Q: What does rev-vdW-DF2 give for the reaction Ni(PF3)4(g) + SiH3CH3(g) → NiSi(s) + 4 PF3(g) + H2(g) + CH4(g) (remark: this method missed its lab check, putting depositions too far uphill)?
A: The ΔE$_{rxn}$ (electronic) is 0.45 eV, the Gibbs reaction energy at 200 °C, all gases at 1 bar each is -2.47 eV, the Gibbs reaction energy at 300 °C, all gases at 1 bar each is -3.03 eV and the Gibbs reaction energy at 400 °C, all gases at 1 bar each is -3.58 eV.

Task: estimate the optB88-vdW//rev-vdW-DF2 result for the reaction Ti(CH3CH(CH3)O)4(g) + 6 Al(CH3)2Cl(g) → Al3Ti(s) + 3 Al(CH3)Cl2(g) + 4 CH3CHCH2(g) + 4 CO(g) + 8 H2(g) + 5 CH3(g) (remark: this method missed its lab check, putting depositions too far uphill).
Answer: ΔE$_{rxn}$ (electronic) 23.47 eV, Gibbs reaction energy at 200 °C, all gases at 1 bar each 10.40 eV, Gibbs reaction energy at 300 °C, all gases at 1 bar each 8.18 eV and Gibbs reaction energy at 400 °C, all gases at 1 bar each 5.96 eV

Task: estimate the rev-vdW-DF2 result for the reaction Ti(CH3CH(CH3)O)4(g) + 2 SiH4(g) → TiSi2(s) + 4 CH3C(CH3)O(g) + 6 H2(g) (remark: this method missed its lab check, putting depositions too far uphill).
Answer: ΔE$_{rxn}$ (electronic) 5.15 eV, Gibbs reaction energy at 200 °C, all gases at 1 bar each -0.34 eV, Gibbs reaction energy at 300 °C, all gases at 1 bar each -1.31 eV and Gibbs reaction energy at 400 °C, all gases at 1 bar each -2.30 eV

Task: estimate the RPBE//rev-vdW-DF2 result for the reaction 2 Ni(EtCp)2(g) + 1/2 Si2Cl6(g) + 7/2 H2(g) → Ni2Si(s) + 4 EtCpH(g) + 3 HCl(g) (EtCpH: 1-ethylcyclopentadiene) (remark: this method missed its lab check, putting depositions too far uphill).
Answer: ΔE$_{rxn}$ (electronic) -1.77 eV, Gibbs reaction energy at 200 °C, all gases at 1 bar each -2.49 eV, Gibbs reaction energy at 300 °C, all gases at 1 bar each -2.69 eV and Gibbs reaction energy at 400 °C, all gases at 1 bar each -2.88 eV

Q: What does rev-vdW-DF2 give for the reaction 2 RuH2(PF3)4(g) + 3 SiH4(g) → Ru2Si3(s) + 8 PF3(g) + 8 H2(g) (remark: this method missed its lab check, putting depositions too far uphill)?
A: The ΔE$_{rxn}$ (electronic) is 0.65 eV, the Gibbs reaction energy at 200 °C, all gases at 1 bar each is -7.22 eV, the Gibbs reaction energy at 300 °C, all gases at 1 bar each is -8.69 eV and the Gibbs reaction energy at 400 °C, all gases at 1 bar each is -10.17 eV.

Q: What does optB88-vdW//rev-vdW-DF2 give for the reaction Ir(CH2CHCH2)3(g) + 6 HCHO(g) → Ir(s) + 9/2 C2H4(g) + 6 CO(g) + 9/2 H2(g) (remark: this method missed its lab check, putting depositions too far uphill)?
A: The ΔE$_{rxn}$ (electronic) is 1.94 eV, the Gibbs reaction energy at 200 °C, all gases at 1 bar each is -4.44 eV, the Gibbs reaction energy at 300 °C, all gases at 1 bar each is -5.56 eV and the Gibbs reaction energy at 400 °C, all gases at 1 bar each is -6.69 eV.

Q: What does rev-vdW-DF2 give for the reaction NiCp2(g) + 3 SiH2I2(g) → NiSi2(s) + SiI2(g) + 5 C2H2(g) + 2 H2(g) + 2 HI(g) + 2 I(g) (remark: this method missed its lab check, putting depositions too far uphill)?
A: The ΔE$_{rxn}$ (electronic) is 14.34 eV, the Gibbs reaction energy at 200 °C, all gases at 1 bar each is 8.46 eV, the Gibbs reaction energy at 300 °C, all gases at 1 bar each is 7.35 eV and the Gibbs reaction energy at 400 °C, all gases at 1 bar each is 6.24 eV.

Task: estimate the r2SCAN+rVV10//rev-vdW-DF2 result for the deposition reaction Rh(CH$_{2}$CHCH$_{2}$)$_{3}$ + 9 HCOOH → Rh + 18 CO + 33/2 H$_{2}$ (solid Rh, all other species gaseous) (remark: this method missed its lab check, putting depositions too far uphill).
Answer: ΔE$_{rxn}$ (electronic) 23.50 eV, Gibbs reaction energy at 200 °C, all gases at 1 bar each 3.35 eV, Gibbs reaction energy at 300 °C, all gases at 1 bar each 0.01 eV and Gibbs reaction energy at 400 °C, all gases at 1 bar each -3.35 eV

Q: What does rev-vdW-DF2 give for the reaction IrH(PF3)4(g) + SiHCl3(g) + 1/2 H2(g) → IrSi(s) + 4 PF3(g) + 3 HCl(g) (remark: this method missed its lab check, putting depositions too far uphill)?
A: The ΔE$_{rxn}$ (electronic) is 2.89 eV, the Gibbs reaction energy at 200 °C, all gases at 1 bar each is -0.67 eV, the Gibbs reaction energy at 300 °C, all gases at 1 bar each is -1.35 eV and the Gibbs reaction energy at 400 °C, all gases at 1 bar each is -2.02 eV.

Task: estimate the r2SCAN+rVV10//rev-vdW-DF2 result for the reaction TiCl4(g) + 1/2 [AlCl3]2(g) + 7/2 H2(g) → TiAl(s) + 7 HCl(g) (remark: this method missed its lab check, putting depositions too far uphill).
Answer: ΔE$_{rxn}$ (electronic) 7.97 eV, Gibbs reaction energy at 200 °C, all gases at 1 bar each 6.56 eV, Gibbs reaction energy at 300 °C, all gases at 1 bar each 6.26 eV and Gibbs reaction energy at 400 °C, all gases at 1 bar each 5.97 eV

Q: What does RPBE//rev-vdW-DF2 give for the reaction Al(CH3CH(CH2)CH3)3(g) + CoH(PF3)4(g) → CoAl(s) + 3 CH3C(CH2)CH3(g) + 4 PF3(g) + 2 H2(g) (remark: this method missed its lab check, putting depositions too far uphill)?
A: The ΔE$_{rxn}$ (electronic) is 1.69 eV, the Gibbs reaction energy at 200 °C, all gases at 1 bar each is -4.05 eV, the Gibbs reaction energy at 300 °C, all gases at 1 bar each is -5.10 eV and the Gibbs reaction energy at 400 °C, all gases at 1 bar each is -6.14 eV.

Q: What does optB88-vdW//rev-vdW-DF2 give for the reaction 2 Ir(CH2CHCH2)(CO)3(g) + 11 AlH3(N(CH3)3)(g) → Ir2Al9(s) + 2 AlH2(CH2CHCH2)(g) + 11 N(CH3)3(g) + 6 CO(g) + 29/2 H2(g) (remark: this method missed its lab check, putting depositions too far uphill)?
A: The ΔE$_{rxn}$ (electronic) is 1.22 eV, the Gibbs reaction energy at 200 °C, all gases at 1 bar each is -12.11 eV, the Gibbs reaction energy at 300 °C, all gases at 1 bar each is -14.66 eV and the Gibbs reaction energy at 400 °C, all gases at 1 bar each is -17.22 eV.

Q: What does optB88-vdW//rev-vdW-DF2 give for the reaction MoI4(g) + 2 H2O(g) → Mo(s) + O2(g) + 4 HI(g) (remark: this method missed its lab check, putting depositions too far uphill)?
A: The ΔE$_{rxn}$ (electronic) is 6.04 eV, the Gibbs reaction energy at 200 °C, all gases at 1 bar each is 4.43 eV, the Gibbs reaction energy at 300 °C, all gases at 1 bar each is 4.19 eV and the Gibbs reaction energy at 400 °C, all gases at 1 bar each is 3.96 eV.

Task: estimate the r2SCAN+rVV10//rev-vdW-DF2 result for the reaction Ru(tmm)(CO)3(g) + 4 NH3(g) → Ru(s) + 4 HCN(g) + 3 CO(g) + 7 H2(g) (tmm: trimethylenemethane) (remark: this method missed its lab check, putting depositions too far uphill).
Answer: ΔE$_{rxn}$ (electronic) 12.01 eV, Gibbs reaction energy at 200 °C, all gases at 1 bar each 4.43 eV, Gibbs reaction energy at 300 °C, all gases at 1 bar each 3.21 eV and Gibbs reaction energy at 400 °C, all gases at 1 bar each 1.98 eV

Task: estimate the rev-vdW-DF2 result for the reaction 3 Mo(s) + SiH4(g) → Mo3Si(s) + 2 H2(g) (remark: not checked against measurements).
Answer: ΔE$_{rxn}$ (electronic) -1.44 eV, Gibbs reaction energy at 200 °C, all gases at 1 bar each -1.94 eV, Gibbs reaction energy at 300 °C, all gases at 1 bar each -2.03 eV and Gibbs reaction energy at 400 °C, all gases at 1 bar each -2.13 eV

Q: What does RPBE//rev-vdW-DF2 give for the reaction 5/2 Mo(s) + HCHO(g) → Mo2C(s) + 1/2 MoO2(s) + H2(g) (remark: not checked against measurements)?
A: The ΔE$_{rxn}$ (electronic) is -1.71 eV, the Gibbs reaction energy at 200 °C, all gases at 1 bar each is -1.57 eV, the Gibbs reaction energy at 300 °C, all gases at 1 bar each is -1.51 eV and the Gibbs reaction energy at 400 °C, all gases at 1 bar each is -1.46 eV.

Task: estimate the optB88-vdW//rev-vdW-DF2 result for the reaction 5 MoO2Br2(g) + 18 SiHCl3(g) + 18 H2(g) → Mo5Si3(s) + 5 SiBr2(g) + 10 SiO(g) + 54 HCl(g) (remark: this method missed its lab check, putting depositions too far uphill).
Answer: ΔE$_{rxn}$ (electronic) 57.72 eV, Gibbs reaction energy at 200 °C, all gases at 1 bar each 37.20 eV, Gibbs reaction energy at 300 °C, all gases at 1 bar each 33.09 eV and Gibbs reaction energy at 400 °C, all gases at 1 bar each 29.02 eV

Q: What does rev-vdW-DF2 give for the reaction Nb(CH3O)5(g) + Si2H6(g) → NbSi2(s) + 5 CO(g) + 21/2 H2(g) (remark: this method missed its lab check, putting depositions too far uphill)?
A: The ΔE$_{rxn}$ (electronic) is 9.09 eV, the Gibbs reaction energy at 200 °C, all gases at 1 bar each is -0.91 eV, the Gibbs reaction energy at 300 °C, all gases at 1 bar each is -2.58 eV and the Gibbs reaction energy at 400 °C, all gases at 1 bar each is -4.27 eV.

Q: What does r2SCAN+rVV10//rev-vdW-DF2 give for the reaction Ta(CH3)3Cl2(g) + 5 SiH2I2(g) → TaSi2(s) + 5/2 SiI4(g) + 1/2 SiCl2(g) + 3 H2(g) + 3 CH4(g) + HCl(g) (remark: this method missed its lab check, putting depositions too far uphill)?
A: The ΔE$_{rxn}$ (electronic) is -2.41 eV, the Gibbs reaction energy at 200 °C, all gases at 1 bar each is -3.87 eV, the Gibbs reaction energy at 300 °C, all gases at 1 bar each is -4.19 eV and the Gibbs reaction energy at 400 °C, all gases at 1 bar each is -4.51 eV.

Task: estimate the optB88-vdW//rev-vdW-DF2 result for the reaction Cu(hfac)(vtms)(g) + 3 AlH3(N(CH3)3)(g) → CuAl2(s) + AlH2(hfac)(g) + vtms(g) + 3 N(CH3)3(g) + 7/2 H2(g) (hfac: hexafluoroacetylacetonate, vtms: vinyltrimethylsilane, SiC5H12) (remark: this method missed its lab check, putting depositions too far uphill).
Answer: ΔE$_{rxn}$ (electronic) -0.98 eV, Gibbs reaction energy at 200 °C, all gases at 1 bar each -4.00 eV, Gibbs reaction energy at 300 °C, all gases at 1 bar each -4.58 eV and Gibbs reaction energy at 400 °C, all gases at 1 bar each -5.16 eV

Task: estimate the r2SCAN+rVV10//rev-vdW-DF2 result for the reaction Co(iPr-amd)2(g) + 2 SiH3CH3(g) → CoSi2(s) + 2 CH3CCH(g) + 4 CH3CN(g) + 2 C2H4(g) + 9 H2(g) (iPr-amd: N,N'-diisopropylacetamidinate) (remark: this method missed its lab check, putting depositions too far uphill).
Answer: ΔE$_{rxn}$ (electronic) 12.46 eV, Gibbs reaction energy at 200 °C, all gases at 1 bar each 0.94 eV, Gibbs reaction energy at 300 °C, all gases at 1 bar each -1.05 eV and Gibbs reaction energy at 400 °C, all gases at 1 bar each -3.05 eV

Q: What does rev-vdW-DF2 give for the reaction W((CH3)3CN)2(N(CH3)2)2(g) + H2(g) → W(s) + 2 CH3C(CH2)CH3(g) + 2 CH3NCH2(g) + 2 NH3(g) (remark: this method missed its lab check, putting depositions too far uphill)?
A: The ΔE$_{rxn}$ (electronic) is 2.70 eV, the Gibbs reaction energy at 200 °C, all gases at 1 bar each is -0.64 eV, the Gibbs reaction energy at 300 °C, all gases at 1 bar each is -1.30 eV and the Gibbs reaction energy at 400 °C, all gases at 1 bar each is -1.96 eV.

Task: estimate the r2SCAN+rVV10//rev-vdW-DF2 result for the reaction 5 Al(C2H5)3(g) + TaF5(g) → Ta(s) + 5 Al(C2H5)2F(g) + 5/2 C2H4(g) + 5/2 C2H6(g) (remark: this method missed its lab check, putting depositions too far uphill).
Answer: ΔE$_{rxn}$ (electronic) -1.13 eV, Gibbs reaction energy at 200 °C, all gases at 1 bar each -3.93 eV, Gibbs reaction energy at 300 °C, all gases at 1 bar each -4.50 eV and Gibbs reaction energy at 400 °C, all gases at 1 bar each -5.04 eV

Q: What does rev-vdW-DF2 give for the reaction 7/3 IrAl(s) + IrCl(CO)3(g) → Al2O3(s) + 10/3 Ir(s) + 3 C(s) + 1/6 [AlCl3]2(g) (remark: this method missed its lab check, putting depositions too far uphill)?
A: The ΔE$_{rxn}$ (electronic) is -9.03 eV, the Gibbs reaction energy at 200 °C, all gases at 1 bar each is -7.57 eV, the Gibbs reaction energy at 300 °C, all gases at 1 bar each is -7.28 eV and the Gibbs reaction energy at 400 °C, all gases at 1 bar each is -6.99 eV.

Task: estimate the r2SCAN+rVV10//rev-vdW-DF2 result for the reaction Pt(CH3)3Cp(g) + SiH4(g) → PtSi(s) + CpH(g) + 3/2 C2H4(g) + 3 H2(g) (remark: this method missed its lab check, putting depositions too far uphill).
Answer: ΔE$_{rxn}$ (electronic) -1.13 eV, Gibbs reaction energy at 200 °C, all gases at 1 bar each -3.45 eV, Gibbs reaction energy at 300 °C, all gases at 1 bar each -3.87 eV and Gibbs reaction energy at 400 °C, all gases at 1 bar each -4.28 eV

Task: estimate the optB88-vdW//rev-vdW-DF2 result for the reaction Sc(Me-amd)3(g) + 3 Al(CH3)3(g) → Al3Sc(s) + 3 CH3CHNCH3(g) + 9/2 C2H4(g) + 3 HCN(g) + 6 H2(g) (Me-amd: N,N'-dimethylacetamidinate) (remark: this method missed its lab check, putting depositions too far uphill).
Answer: ΔE$_{rxn}$ (electronic) 13.03 eV, Gibbs reaction energy at 200 °C, all gases at 1 bar each 4.27 eV, Gibbs reaction energy at 300 °C, all gases at 1 bar each 2.74 eV and Gibbs reaction energy at 400 °C, all gases at 1 bar each 1.23 eV

Q: What does rev-vdW-DF2 give for the reaction 4/3 Al(N(CH3)2)3(g) + 1/2 [RhCl(CO)2]2(g) → RhAl(s) + 1/3 AlCl3(g) + 4 CH3NCH2(g) + 2 CO(g) + 2 H2(g) (remark: this method missed its lab check, putting depositions too far uphill)?
A: The ΔE$_{rxn}$ (electronic) is 4.25 eV, the Gibbs reaction energy at 200 °C, all gases at 1 bar each is -1.14 eV, the Gibbs reaction energy at 300 °C, all gases at 1 bar each is -2.09 eV and the Gibbs reaction energy at 400 °C, all gases at 1 bar each is -3.04 eV.

Q: What does optB88-vdW//rev-vdW-DF2 give for the reaction 2 Co(tmeda)Cl2(g) + SiHCl3(g) + 3 H2(g) → Co2Si(s) + 2 tmeda(g) + 7 HCl(g) (tmeda: tetramethylethylenediamine) (remark: this method missed its lab check, putting depositions too far uphill)?
A: The ΔE$_{rxn}$ (electronic) is 2.97 eV, the Gibbs reaction energy at 200 °C, all gases at 1 bar each is 0.76 eV, the Gibbs reaction energy at 300 °C, all gases at 1 bar each is 0.34 eV and the Gibbs reaction energy at 400 °C, all gases at 1 bar each is -0.07 eV.

Q: What does r2SCAN+rVV10//rev-vdW-DF2 give for the reaction 3 Al(C2H5)3(g) + IrF6(g) → IrAl(s) + 2 AlF3(g) + 9 C2H4(g) + 9/2 H2(g) (remark: this method missed its lab check, putting depositions too far uphill)?
A: The ΔE$_{rxn}$ (electronic) is -6.62 eV, the Gibbs reaction energy at 200 °C, all gases at 1 bar each is -15.09 eV, the Gibbs reaction energy at 300 °C, all gases at 1 bar each is -16.58 eV and the Gibbs reaction energy at 400 °C, all gases at 1 bar each is -18.07 eV.

Task: estimate the optB88-vdW//rev-vdW-DF2 result for the reaction Ni(iPr-amd)2(g) → Ni(s) + 2 CH3CH(CH3)NC(CH3)NC(CH3)CH3(g) + H2(g) (iPr-amd: N,N'-diisopropylacetamidinate) (remark: this method missed its lab check, putting depositions too far uphill).
Answer: ΔE$_{rxn}$ (electronic) 0.88 eV, Gibbs reaction energy at 200 °C, all gases at 1 bar each -1.14 eV, Gibbs reaction energy at 300 °C, all gases at 1 bar each -1.49 eV and Gibbs reaction energy at 400 °C, all gases at 1 bar each -1.84 eV

Task: estimate the rev-vdW-DF2 result for the reaction of gaseous MoCl$_{5}$ with 13/4 SiH$_{4}$(g) to give solid MoSi$_{2}$, 5/4 SiCl$_{4}$(g) and 13/2 H$_{2}$(g) (remark: this method missed its lab check, putting depositions too far uphill).
Answer: ΔE$_{rxn}$ (electronic) -5.09 eV, Gibbs reaction energy at 200 °C, all gases at 1 bar each -6.74 eV, Gibbs reaction energy at 300 °C, all gases at 1 bar each -7.05 eV and Gibbs reaction energy at 400 °C, all gases at 1 bar each -7.36 eV